{"formula": "Rh3SnTe5", "sg": "P2/m, no. 10", "xc": "r²SCAN", "Rh 4d PDOS per atom integrated over occupied states": 8.3, "rhodium 4d band centre (filled states only, Fermi level at zero) [eV]": -3.12, "Sn 5s PDOS per atom integrated over occupied states": 1.6, "tin 5s band centre (filled states only, Fermi level at zero) [eV]": -7.38, "Sn 5p PDOS per atom integrated over occupied states": 2.4, "tin 5p band centre (filled states only, Fermi level at zero) [eV]": -3.15}